{"compound": "WSeTe", "system": "bismuth at the tungsten position (Bi_W) in a sheet, 1 in 12", "method": "r²SCAN", "E_vac − E_VBM [eV]": 4.86}